DFT results

When a Ga atom (bonded to 5 O; to 4 O without the defect; 3.16 Å from the defect) at interstitial H (charge -1; as a hydroxyl; nearest metals Ga at 2.2 Å, Ga at 2.4 Å, In at 2.7 Å, In at 3.0 Å and Ga at 3.2 Å) in amorphous In-Ga oxide (In:Ga = 1:5) is calculated with r²SCAN (remark: such values missed their lab check; a learned potential made the glass; metals trap two of the electrons, and in HSE06 such forms are almost never as stable as charge +1; includes a lasting rearrangement of the glass), the quadrupole interaction constant C_Q of the ⁷¹Ga nucleus is 16.9 MHz and the asymmetry ηQ of the quadrupole coupling tensor is 0.68. When a Ga atom (bonded to 4 O; 2.79 Å from the defect) at interstitial H (charge -1; as H on metal; nearest metals Ga at 1.6 Å, Zn at 1.8 Å, Ga at 2.8 Å, Ga at 2.9 Å and In at 3.1 Å) in amorphous In-Ga-Zn oxide (In:Ga:Zn = 1:4:1) is calculated with r²SCAN (remark: such values missed their lab check; a learned potential made the glass; usually not the lowest form at this charge; includes a lasting rearrangement of the glass), the quadrupole interaction constant C_Q of the ⁷¹Ga nucleus is 17.3 MHz and the asymmetry ηQ of the quadrupole coupling tensor is 0.22. We ran r²SCAN with semicore states on a Ga atom (bonded to 4 O at 1.80 to 1.89 Å) (the 3rd highest in coupling of 3 such) in a-GaZnO (Ga:Zn = 5:1) (defect-free, quenched sample 5) (remark: such values missed their lab check; a learned potential made the glass) and found that its quadrupole interaction constant C_Q of the ⁷¹Ga nucleus is -34.2 MHz. We ran r²SCAN with semicore states on a Ga atom (bonded to 4 O at 1.81 to 1.89 Å) in amorphous Ga-Zn oxide (Ga:Zn = 2:1) (defect-free, quenched sample 7) (remark: such values missed their lab check; a learned potential made the glass) and found that its quadrupole interaction constant C_Q of the ⁷¹Ga nucleus is 25.2 MHz. When a Ga atom (with a share of the trapped electrons; neighbours O at 1.88, 1.92 and 2.06 Å; nearest metal Ga at 2.54 Å; 1.38 Å from the defect) at an O vacancy holding one H (charge -1; as H on metal; the missing O was bonded to 3 Ga; nearest metals Ga at 1.4 Å, Ga at 1.5 Å, Ga at 2.6 Å, Ga at 2.8 Å and Ga at 3.4 Å) in Ga2O3 with an amorphous structure is calculated with r²SCAN (remark: such values missed their lab check; a learned potential made the glass; the structure isn't a minimum in HSE06; metals trap two of the electrons), the quadrupole interaction constant C_Q of the ⁷¹Ga nucleus is 27.8 MHz and the asymmetry ηQ of the quadrupole coupling tensor is 0.41. When a Ga atom (bonded to 5 O; to 4 O without the defect; 2.15 Å from the defect) at an O vacancy (charge +2; the missing O was bonded to 1 In and 2 Ga; nearest metals Ga at 2.1 Å, Ga at 2.4 Å, Ga at 2.8 Å, In at 3.2 Å and Ga at 3.4 Å) in a-InGaO (In:Ga = 1:2) is calculated with HSE06 on r²SCAN geometries (remark: such values missed their lab check; a learned potential made the glass; includes a lasting rearrangement of the glass), the quadrupole interaction constant C_Q of the ⁷¹Ga nucleus is 25.8 MHz.